Simulation summary

Calculations on the ZnCdMg2O4 (010) surface (#8) (8.3 Å thick) with MACE-MPA-0 (machine-learned potential) yield a surface energy per unit area of 1.0 J m⁻².